Simulation summary

SiOCl2 (P-1) by r2SCAN+SOC => valence-band spin splitting 0.00 meV, spin-splitting parameter α of the valence band 0.00 eV Å, conduction band spin-splitting energy 0.00 meV, CB spin-splitting coefficient α 0.00 eV Å
K₂YNpO₆ (Fm3̄m, #225) by r2SCAN+SOC => valence-band spin splitting 0.00 meV, spin-splitting parameter α of the valence band 0.00 eV Å, conduction band spin-splitting energy 0.00 meV, CB spin-splitting coefficient α 0.00 eV Å
Ba₃CeRe₂N₈ (P3̄m1, #164) by r2SCAN+SOC => valence-band spin splitting 0.00 meV, spin-splitting parameter α of the valence band 0.00 eV Å, conduction band spin-splitting energy 0.00 meV, CB spin-splitting coefficient α 0.00 eV Å
Cs₂InSn₂Br₇ (I4/mmm, #139) by r2SCAN+SOC => valence-band spin splitting 0.00 meV, spin-splitting parameter α of the valence band 0.00 eV Å, conduction band spin-splitting energy 0.00 meV, CB spin-splitting coefficient α 0.00 eV Å
silver monofluorophosphate (Ag₂PO₃F) (C2/c, #15) by r2SCAN+SOC => valence-band spin splitting 0.00 meV, spin-splitting parameter α of the valence band 0.00 eV Å, conduction band spin-splitting energy 0.00 meV, CB spin-splitting coefficient α 0.00 eV Å
löllingite (iron diarsenide) by r2SCAN+SOC => valence-band spin splitting 0.00 meV, spin-splitting parameter α of the valence band 0.00 eV Å, conduction band spin-splitting energy 0.00 meV, CB spin-splitting coefficient α 0.00 eV Å
KVO2F2 (P21/m) by r2SCAN+SOC => valence-band spin splitting 0.00 meV, spin-splitting parameter α of the valence band 0.00 eV Å, conduction band spin-splitting energy 0.00 meV, CB spin-splitting coefficient α 0.00 eV Å
C₈H₁₈Cl₂N₆O₄Pt (P1̄, #2) by r2SCAN+SOC => valence-band spin splitting 0.00 meV, spin-splitting parameter α of the valence band 0.00 eV Å, conduction band spin-splitting energy 0.00 meV, CB spin-splitting coefficient α 0.00 eV Å
C10H22N4O8 (P1) by r2SCAN+SOC => valence-band spin splitting 1 meV, conduction band spin-splitting energy 0.00 meV
CsIBr₆ (C2/m, #12) by r2SCAN+SOC => valence-band spin splitting 0.00 meV, spin-splitting parameter α of the valence band 0.00 eV Å, conduction band spin-splitting energy 0.00 meV, CB spin-splitting coefficient α 0.00 eV Å
Tl₂Cd₂TeO₆ (C2/m, #12) by r2SCAN+SOC => valence-band spin splitting 0.00 meV, spin-splitting parameter α of the valence band 0.00 eV Å, conduction band spin-splitting energy 0.00 meV, CB spin-splitting coefficient α 0.00 eV Å
C10H8Cl2N2S2Sn (C2/c) by r2SCAN+SOC => valence-band spin splitting 0.00 meV, spin-splitting parameter α of the valence band 0.00 eV Å, conduction band spin-splitting energy 0.00 meV, CB spin-splitting coefficient α 0.00 eV Å
C₉H₁₀N₂OS (P2₁, #4) by r2SCAN+SOC => valence-band spin splitting 0.00 meV, conduction band spin-splitting energy 0.00 meV
SrCuInS₃ (Cmcm, #63) by r2SCAN+SOC => valence-band spin splitting 0.00 meV, spin-splitting parameter α of the valence band 0.00 eV Å, conduction band spin-splitting energy 0.00 meV, CB spin-splitting coefficient α 0.00 eV Å
BaSn₂Cl₆ (C2/m, #12) by r2SCAN+SOC => valence-band spin splitting 0.00 meV, spin-splitting parameter α of the valence band 0.00 eV Å, conduction band spin-splitting energy 0.00 meV, CB spin-splitting coefficient α 0.00 eV Å
LaCuPBr (R3̄m, #166) by r2SCAN+SOC => valence-band spin splitting 0.00 meV, spin-splitting parameter α of the valence band 0.00 eV Å, conduction band spin-splitting energy 0.00 meV, CB spin-splitting coefficient α 0.00 eV Å